First-principles data

[r²SCAN+rVV10] NH4Ga(NH3)F4 (C2/m, #12): valence-band separation E_v1 − E_v2 = 0.19 eV